formula	space group	method	remark	piezoelectric constant e11 [C m⁻²]	piezoelectric constant e12 [C m⁻²]	piezoelectric constant e13 [C m⁻²]	piezoelectric constant e15 [C m⁻²]	piezoelectric constant e24 [C m⁻²]	piezoelectric constant e26 [C m⁻²]
monoclinic As2P	Cm	r2SCAN+rVV10 and r2SCAN	signs depend on the cell's orientation	-0.09	0.03	0.01	0.03	0.00	-0.04